Formula; Case; Functional; Remark; Result
aqueous-phase substitution reaction [Au(H2O)2]⁺ + C2H8N2 → [Au(C2H9N2)(OH)]⁺ + H2O; ligand, in any protonation state: ethylenediamine; ωB97M-V/SMD//B3LYP-D4 with no outer waters; "this method missed its lab check; the method's mean absolute error on like measurements is 8.1 log units"; "log10 of the association constant at 25 °C 16.1; standard Gibbs free energy of reaction at 25 °C -91.8 kJ/mol"
the aqueous equilibrium [Sc(H2O)7]³⁺ + SO4²⁻ ⇌ [Sc(SO4)(H2O)5]⁺ + 2 H2O; ligand, in any protonation state: sulfate; r²SCAN-D4/SMD//B3LYP-D4 with no outer waters; "the same calculation in ωB97M-V/SMD missed its lab check; the method's mean absolute error on like measurements is 8.8 log units"; log10 of the association constant at 25 °C 19.7
the aqueous equilibrium [Ni(H2O)6]²⁺ + C4H13N3 ⇌ [Ni(C4H13N3)(H2O)3]²⁺ + 3 H2O; ligand, in any protonation state: diethylenetriamine; ωB97M-V/SMD//B3LYP-D4 with 12 explicit outer waters; "this method missed its lab check; the method's mean absolute error on like measurements is 1.8 log units"; "log10 of the association constant at 25 °C 15.6; standard Gibbs free energy of reaction at 25 °C -88.9 kJ/mol"
[AuBr(H2O)3]²⁺ + Br⁻ = [AuBr2(H2O)2]⁺ + H2O in aqueous solution; -; ωB97M-V/SMD//B3LYP-D4 with no outer waters; "this method missed its lab check; the method's mean absolute error on like measurements is 8.1 log units"; "log10 of the association constant at 25 °C 26.3; standard Gibbs free energy of reaction at 25 °C -150.0 kJ/mol"